Hf3ZrC2N2 [Pm], neutral N vacancy (next to 5 Hf and 1 Zr), 32-atom cell; LDA; DOS near EF (about ±0.4 eV) 0.234 states/eV per atom
Nb4AsP3 [Cm], neutral P vacancy (site 2 of 3), 24-atom cell; PBE; DOS near EF (about ±0.4 eV) 0.451 states/eV per atom